First-principles data

Compound  Symmetry  System  Theory  Result  experiment
Ge3Si5  P3m1, trigonal  neutral Si monovacancy (site 4 of 5), 32-atom cell, Si-rich  PBEsol  E_form 2.51 eV  -
MgZnO2  C2/m, monoclinic  (010) face, 7.5 Å film  HSEsol  conduction band minimum below the vacuum level 3.27 eV  -
AuBe  P2_13, cubic  -  r2SCAN  a 4.687 Å  a = 4.67 Å (β, FeSi type (B20))
SrLaAlO4  I4mm, tetragonal  Pb replacing Al, 1 in 5  PBE  total magnetic moment per cell 0.999 μ_B; maximum site-projected spin moment 0.269 μ_B  -